formula & symmetry & theory & V/N [Å³ per atom] \\
\hline
InB2N3 & P63/mcm & rev-vdW-DF2 & 12.2 \\
SnSi$_{2}$CGe$_{2}$ & Imm2 & PET-OMat-S (machine-learned potential) & 19.5 \\